Calculated properties

crystal	symmetry	theory	result
Ti₂TaNi₂Al₅	P4/mbm	DFT (r2SCAN)	absorption of a small sphere in water (400 to 700 nm) 16 μm²/μm³; absorption of a small sphere in water (700 to 1350 nm) 5.1 μm²/μm³
PuRu₃B₂	P6/mmm	DFT (r2SCAN)	plasma frequency 4.05 eV; rms Fermi velocity 3.11 ×10⁵ m/s; resistivity times mean free path 11.3 ×10⁻¹⁶ Ω m²; lowest plasma frequency 3.31 eV; highest plasma frequency 5.23 eV; resistivity times mean free path along best axis 6.97 ×10⁻¹⁶ Ω m²
LaInSnBi	Pmmm	r2SCAN+rVV10	band centre from the Fermi level (filled shells, Bi 6s) -11.04 eV; electrons per atom (filled shells, Bi 6p) 3.1; band centre from the Fermi level (filled shells, Bi 6p) -2.84 eV
SrRhIrGe₂	I-4m2	DFT (r2SCAN)	states at Fermi level with spin-orbit coupling 0.24 per eV per atom